Simulation summary

crystal; space group; observed; theory; B_0 [GPa]
Mg2Cd5Te7; R3m; -; DFT-PBEsol; 40
TiPtCu2; P4/mmm; -; PET-OMat-S (machine-learned potential); 151
Mg2Hg2TeSe3; Fmm2; -; PET-MAD-S 1.6 (machine-learned potential); 44
Sr2Zn3O5; Immm; -; DFT-r2SCAN; 124
BaCdBiH; P3m1; -; DFT-PBEsol; 37
MgCd2ZnS2O2; Pm; -; DFT-PBEsol; 85
Y6Ge2Te3Se; C2; -; SevenNet-l3i5 (machine-learned potential); 57
V2H; C222; VH0.5 (alloy): bulk modulus = 193.5 GPa (298 K, DAC XRD compression); DFT-PBEsol; 201
MnAlSi; I4mm; -; HISS; 207
AuCuCoSn; P3m1; -; DFT-PBEsol; 119
MoTaO4; P-421m; -; DFT-PBEsol; 273
MgNiTh2N4; Pmm2; -; DFT-PBEsol; 111
MgSc2Se4; I-42m; -; MACE-MPA-0+D3(BJ) (machine-learned potential); 32
Sc2RhAu; P4/mmm; -; DFT-HSE06; 127
W4S6TeSe; Cm; -; rVV10; 53
TaSi3Ge4; Pm; -; PET-OMat-S (machine-learned potential); 67
Ag3CuAu2Sn2; Amm2; -; DFT-PBEsol; 109
MgCd4Se4S; P1; -; PET-OMAD-S+D3(BJ) (machine-learned potential); 56
InGa5TlSb7; R3m; -; DFT-PBEsol; 47
In2AlP2As; P-3m1; -; PET-OMAD-S (machine-learned potential); 80
Ga2BP3; P3m1; -; PET-OMat-S (machine-learned potential); 94
Mg3SSeTe; Cm; -; SevenNet-0 (machine-learned potential); 42
CoAlSi; P21/m; -; HSE03; 157
Hf2TaC3; P-3m1; -; DFT-PBEsol; 281